La$_2$PdCu in Amm2, #38; r2SCAN; average volume per atom: 25.5 Å³ per atom
ZrSnSSe$_3$ in P3m1, #156, 2 GPa; LDA; average volume per atom: 22.6 Å³ per atom